First-principles data

According to PBEsol+DMFT, the Ni-Al compound Ni5Al (P-62m, #189) has a largest lasting moment of a d shell in the paramagnet of 0.187 μB, a largest instantaneous moment of a d shell of 1.018 μB and a mass enhancement of the quasiparticles of 1.845.